Simulation summary

iodotrifluoromethane in Cmc2₁, orthorhombic / SevenNet-l3i5+D3(BJ) (machine-learned potential) / cell volume per atom: 20 Å³/atom